Computed values

formula, space group, case, method, remark, isotropic hyperfine parameter a(⁶⁹Ga) [MHz], ⁶⁹Ga anisotropic hyperfine parameter b (A∥ = a + 2b) [MHz]
wurtzite GaN, P63mc, "Pt on Ga's site, charge +1, spin 1, about Cs symmetry, nucleus: Ga with 4 N at 1.93 to 1.99 Å, 3.16 Å from the atom with the most spin, mean of 2 alike", DD-PBE0 on HSE06 geometries, the ground state is unsure; the isotropic part lacks core polarization, -9.99, 0.46
beta-gallium oxide, C2/m, "Al–Zn complex (AlGa–ZnGa), charge 0, spin 1/2, on the Ga site with 4 O at a mean 1.84 Å and the Ga site with 6 O at a mean 2.00 Å, about C1 symmetry, nucleus: Ga with 4 O at 1.83 to 1.86 Å, 3.22 Å from the atom with the most spin", PBEsol on HSE06 geometries, the isotropic part lacks core polarization, -23.0, 0.71